Simulation summary

[LDA] GeO2Zn (space group P4mm) (remark: doubtful): hole mass (harmonic mean over directions) = 0.931 m_e
[r2SCAN+rVV10] ScCl3 (space group R-3), +1.5% biaxial strain in the (0001) plane: hole mass (harmonic mean over directions) = 1.414 m_e, energy relative to the unstrained cell = 2.209 meV/atom, mean in-plane stress, positive in tension = 0.903 GPa
[rev-vdW-DF2] Sb2S3 (antimony sulfide) (space group C2/m): hole mass (harmonic mean over directions) = 1.655 m_e
[GGA-PBEsol] InGaZnO4 (IGZO) (space group R3m), +2% equibiaxial strain in (0001) (remark: doubtful): hole mass (harmonic mean over directions) = 1.003 m_e
[GGA-PBE] S2SeZn3 (space group P3m1), +4.5% equibiaxial strain in (0001): hole mass (harmonic mean over directions) = 0.539 m_e, energy relative to the unstrained cell = 32.61 meV/atom, mean in-plane stress, positive in tension = 5.157 GPa
[r²SCAN] GeO4Si (space group Ima2), at a pressure of 3 GPa (remark: doubtful): hole mass (harmonic mean over directions) = 2.005 m_e
[LDA] Ge2HfO6Si (space group I4mm), at a pressure of 6 GPa: hole mass (harmonic mean over directions) = 0.611 m_e
[PBE+D3] C5Si4Sn (space group R3m), (0001) in-plane biaxial strain of +1%, no out-of-plane cell relaxation: hole mass (harmonic mean over directions) = 0.614 m_e